[DFT-PBEsol] diffusion of N along the fcc Au Σ5 (210)[001] symmetric tilt GB (remark: the same calculation in r2SCAN missed its lab check): segregation energy from its most stable site in bulk Au (negative if bound) = -0.73 eV